DFT results

According to DFT (r2SCAN), the (11-20) surface of Cd5S4Se (space group R-3m) (7.7 Å film) has a surface formation energy of 0.7 J m-2.
At the DFT (LDA) level, the (110) surface of MnAu2Ga (space group Fm-3m) (8.9 Å film) (remark: doubtful: it includes the strain energy of another functional's geometry) shows a surface formation energy of 1.2 J m-2.